According to HISS, a (100) slab of FeSO4 [No. 31] (8.9 Å thick) (remark: not the ground state) has an electron affinity (EA) of 2.6 eV.
According to GGA-PBEsol, the point defect Fe_{Al}⁰ in Zr-Fe-Al compound Zr6FeAl2 [No. 189] (27-atom supercell, referenced to the pure elements) has a formation enthalpy of 1.1 eV.
At the r²SCAN+rVV10+SOC level, the point defect P_{Se} (6-fold site) in Y4Se3O2 [No. 12] (1 out of 9) shows an average DOS within approximately ±0.4 eV of the Fermi level of 0.265 states/eV per atom.
At the DFT-LDA level, the point defect Zr_{Sc} (site 2 of 2) in Sc2AlN3 (scandium aluminum nitride) [No. 59] (1 out of 16) (remark: doubtful: it includes the strain energy of another functional's geometry) shows a substitution energy of 0.1 eV.
According to GGA-PBEsol, the point defect As_{Al}⁰ (site 2 of 2) in Ga6Al2P3As5 [No. 6] (32-atom supercell, referenced to the pure elements) has a formation enthalpy of 2.4 eV.
At the HSE12 level, a slab model of the (10-11) surface of Rb2HfCl6 (rubidium hafnium chloride) (t_film ≈ 12 Å, surface ∥ parent {111}_cubic, outermost Rb → Tl) shows an ionisation energy of 8.4 eV.
According to PET-OMAD-S (machine-learned potential), the Pd-Pt-Cu-Al compound PdPtCuAl [No. 69] has a shear modulus (VRH average) of 69.37 GPa, a Young's modulus (Voigt–Reuss–Hill average) of 185.0 GPa, a highest phonon frequency at q = 0 for the cell used in the calculation of 347.6 cm^-1, an E_mix (ref. Pt2CuAl and Pd2CuAl, both Pmmm) of -14.48 meV atom⁻¹, a VRH Poisson's ratio of 0.333 and a longitudinal wave velocity of the polycrystalline aggregate of 4.797 km/s.
According to AM05, the point defect H_{i}⁰ in InAs (indium arsenide) [No. 136] (supercell size: 32 atoms, chemical potential limit: In-rich) (remark: doubtful: it includes the strain energy of another functional's geometry) has a formation enthalpy of 1.0 eV.
According to DFT-LDA, a nanosheet of BiInTe3 (bismuth indium telluride) [No. 11] (2 layers thick) has an ionisation energy of 5.3 eV.
At the HSE level, the Ti-Co-Al compound Ti4Co2Al5 [No. 10] shows a computed energy band gap of 0.0 eV.
According to LDA+U, the point defect Ti_{Bi} in Bi2Ge3O9 [No. 176] (1 out of 4) has a computed largest eigenvalue gap in the neighborhood of the Fermi level of 1.694 eV and a computed occupied-unoccupied gap of 1.424 eV.
According to rVV10, a (001) slab of Ag2SO3 [No. 14] (14.1 Å thick) has an electron affinity (EA) of 3.8 eV.